{"compound": "amorphous oxide of In and Zn in the atomic ratio 2:1", "system": "H atom (of a hydroxyl; nearest O at 0.986 and 1.79 Å; its O has In at 2.17 Å (which has 6 O), In at 2.23 Å (6 O)) at interstitial H (charge -1; as a hydroxyl; nearest metals Zn at 2.5 Å, In at 2.6 Å, In at 2.6 Å, Zn at 2.7 Å and In at 2.9 Å)", "method": "LAK on r²SCAN geometries", "remark": "such values missed their lab check, which had only other elements; a learned potential made the glass; it may ionize in a larger cell; metals trap two of the electrons, and in HSE06 such forms are almost never as stable as charge +1; includes a lasting rearrangement of the glass", "quadrupole coupling C_Q of ²H [MHz]": 0.227, "field-gradient asymmetry η": 0.05}
{"compound": "pristine W(110) after an uptake of 4.7 Cl atoms nm⁻²", "system": "recoil ejection of WCl2 from the surface, kick along the outward normal to the group WCl2 as a whole with ligands that it shared with its neighbours, which has 10 W-W and 4 Cl-W bonds to the surface and whose W lies 1.83 Å below the highest atom, 0.85 nm² cell at 0 K", "method": "PBEsol on r²SCAN geometries", "remark": "the same calculation in r2SCAN missed its lab check on differences between elements' cohesive energies", "frozen-atom removal energy (to take neutral WCl2 far away with every atom frozen) [eV]": 13.46}
{"compound": "gas-phase protolysis TiCpCl3 + CH3OH → Ti(CH3O)Cl3 + CpH", "method": "transition-state theory with Eckart tunneling on PW6B95-D3(BJ)//ωB97X-D3(BJ)", "remark": "the same calculation in ωB97M-V missed its lab check on rates; part of the path wasn't followed, so the barrier may be higher", "log10 of the rate constant in cm³ molecule⁻¹ s⁻¹ (100 °C, high-pressure limit)": -30.3, "log10 of the rate constant in cm³ molecule⁻¹ s⁻¹ (200 °C, high-pressure limit)": -27.2, "log10 of the rate constant in cm³ molecule⁻¹ s⁻¹ (300 °C, high-pressure limit)": -25.1, "log10 of the rate constant in cm³ molecule⁻¹ s⁻¹ (400 °C, high-pressure limit)": -23.6}
{"compound": "(NH2 + H)/AlN(10-10) (one Al-NH2 bond per top Al, one N-H bond per top N)", "system": "Si atom (bonded to 4 Cl, and to 2 N of the surface) of intact adsorbed SiCl4, coverage 1.08 per nm²", "method": "HSE06 ΔSCF on r²SCAN+rVV10 geometries", "remark": "not checked against measurements", "core-level Si 2p3/2 binding-energy shift (relative to Si bonded to 4 Cl in gaseous SiCl4) [eV]": -3.47}